Calculations on the reaction Ru(EtCp)2 → C14H17Ru* + H* (by C-H scission; Ru(EtCp)2 = bis(ethylcyclopentadienyl)ruthenium) at a full inhibitor layer of butanal (bound by butanal → C4H7O* + ½ H2; 4.0 per nm²) on bare W(110) (1.48 nm² cell, gas at 10 Pa) with transition-state theory on optB88-vdW//r2SCAN+rVV10 (remark: not checked against measurements; with estimated vibrations) yield a k_B T² d ln k/dT for the reaction from the adsorbed state at 250 °C of 2.04 eV, a common logarithm of the forward reaction rate coefficient (per second, from the adsorbed state) at 250 °C of -7.0, a log10 of the reverse rate constant in s⁻¹ at 250 °C of 6.5 and a base-10 logarithm of the reactive sticking coefficient, 250 °C of -17.9.